Calculated properties

Calculations on monoclinic S2Sc6SeTe3 (space group C2/m, #12) with DFT (r2SCAN) yield a 4p orbital population per Se atom (occupied states) of 4.7, a Se 4p-band center vs. E_F (occupied states) of -5.19 eV, a 3p orbital population per S atom (occupied states) of 4.7 and a S 3p-band center vs. E_F (occupied states) of -5.81 eV.
With DFT (r2SCAN), we obtain for tetragonal Au4MnY (space group P4/mmm, #123) a 4d orbital population per Y atom (occupied states) of 2.3, an Y 4d-band center vs. E_F (occupied states) of -3.08 eV, a 3d orbital population per Mn atom (occupied states) of 5.5, a Mn 3d-band center vs. E_F (occupied states) of -3.40 eV, a 5d orbital population per Au atom (occupied states) of 9.7 and an Au 5d-band center vs. E_F (occupied states) of -4.78 eV.
Calculations on monoclinic Se4SnTe (space group P2/m, #10) with r2SCAN+rVV10 yield a 4p orbital population per Se atom (occupied states) of 4.4 and a Se 4p-band center vs. E_F (occupied states) of -2.55 eV.
With DFT (r2SCAN), we obtain for Rh2Ir3S8 (space group C2/m) a 4d orbital population per Rh atom (occupied states) of 7.9, a Rh 4d-band center vs. E_F (occupied states) of -3.20 eV, a 5d orbital population per Ir atom (occupied states) of 7.5, an Ir 5d-band center vs. E_F (occupied states) of -3.55 eV, a 3p orbital population per S atom (occupied states) of 4.3 and a S 3p-band center vs. E_F (occupied states) of -4.59 eV.
Calculations on WIr3 (space group Pmmn) with DFT (r2SCAN) yield a 5d orbital population per W atom (occupied states) of 4.9, a W 5d-band center vs. E_F (occupied states) of -3.89 eV, a 5d orbital population per Ir atom (occupied states) of 7.8 and an Ir 5d-band center vs. E_F (occupied states) of -4.08 eV.
Calculations on monoclinic GaGe11La2Mn12 (space group Cm, #8) with DFT (r2SCAN) yield a 4s orbital population per Ga atom (occupied states) of 1.3, a Ga 4s-band center vs. E_F (occupied states) of -6.10 eV, a 4p orbital population per Ga atom (occupied states) of 2.3, a Ga 4p-band center vs. E_F (occupied states) of -3.04 eV, a 4s orbital population per Ge atom (occupied states) of 1.5 and a Ge 4s-band center vs. E_F (occupied states) of -8.89 eV.
Calculations on monoclinic AsPRh (space group P2_1/c, #14) with DFT (r2SCAN) yield a 3p orbital population per P atom (occupied states) of 3.4 and a DOS-weighted average of E − E_VBM over occupied P 3p states of -3.97 eV.
With DFT (r2SCAN), we obtain for tetragonal MgNi4Zn8 (space group I4/mmm, #139) a 3d orbital population per Ni atom (occupied states) of 9.1, a Ni 3d-band center vs. E_F (occupied states) of -1.88 eV, a 3d orbital population per Zn atom (occupied states) of 10 and a Zn 3d-band center vs. E_F (occupied states) of -7.55 eV.